Computed values

According to r²SCAN+rVV10, trigonal InGaSe (space group P3̄m1) has a net spin moment of 0.00 Bohr magnetons per atom.
According to r²SCAN+rVV10, TcCCl7 (space group P-1) has a net spin moment of 0.22 Bohr magnetons per atom.
According to r2SCAN, Mn2WSi (space group Fm-3m) has a net spin moment of 0.00 Bohr magnetons per atom.
At the r²SCAN+U level, MnTiO2(OH)2 (space group Fdd2) shows a net spin moment of 0.00 Bohr magnetons per atom.